{"formula": "CdTlSbS", "sg": "R3m", "xc": "DFT-PBEsol", "density [g/cm³]": 6.345, "mean distance to the nearest neighbour [Å]": 2.672, "lattice constant a [Å]": 4.455, "lattice constant c [Å]": 21.49, "mean distance from the Tl site to its 4 nearest neighbours [Å]": 2.742}
{"formula": "LaLuNi4Ga2", "sg": "P-6m2", "xc": "DFT-PBEsol", "density [g/cm³]": 8.743, "mean distance to the nearest neighbour [Å]": 2.513, "lattice constant a [Å]": 4.110, "lattice constant c [Å]": 8.932, "mean distance from the Lu site to its 14 nearest neighbours [Å]": 2.943}